{"formula": "CdLiRbSSe", "sg": "C2221", "xc": "LDA", "remark": "doubtful: it includes the strain energy of another functional's geometry", "enthalpy of mixing ΔH_mix from the I-4m2 end members RbLiCdS2 and RbLiCdSe2 [meV/atom]": 3.259}